| Compound | Symmetry | Theory | Remark | Calculated VBM–CBM gap [eV] | experiment |
|---|---|---|---|---|---|
| Br₅Cu₂Pt | P1, No. 1 | r2SCAN+rVV10 | - | 0.17 | - |
| KLiSbBr6 | P312 | HSE06 | - | 0.66 | - |
| CoIr₃ | C2/m, No. 12 | HSE06 | - | 0.00 | - |
| Pd | R-3m | HSE06 | - | 0.00 | Pd (Fm-3m): band gap 0 eV (a metal, no gap) |
| Dy₅In₄Ni₂ | Pbam, No. 55 | r2SCAN | 4f levels left out | 0.00 | - |
| K₂O₄P | P2₁/c, No. 14 | HSE06 | - | 5.86 | - |
| C5H5CuN3O6 | C2/c | HSE06 | - | 3.74 | - |
| Ag₄Ca₂Ga₃In | P4̄m2, No. 115 | r2SCAN | - | 0.00 | - |
| AuScSrTe₃ | Pnma, No. 62 | HSE06 | - | 1.00 | - |
| Br₉Cu₂K₃Pd | P3̄m1, No. 164 | r2SCAN+rVV10 | - | 0.00 | - |
| IrMgSb | Pnma, No. 62 | r2SCAN | - | 0.00 | - |
| spinel cadmium chromium sulfide | Fd3̄m, No. 227 | HSE06 | - | 1.98 | optical gap 1.57 eV (spinel, optical measurements) |